DFT results

Task: estimate the r2SCAN result for TiNb2AlB8 [P6/mmm, hexagonal].
Answer: magnetic moment per atom 0.0 μ_B/atom

Task: estimate the r2SCAN+rVV10 result for LiSnTe2 [C2/c, monoclinic].
Answer: magnetic moment per atom 0.0 μ_B/atom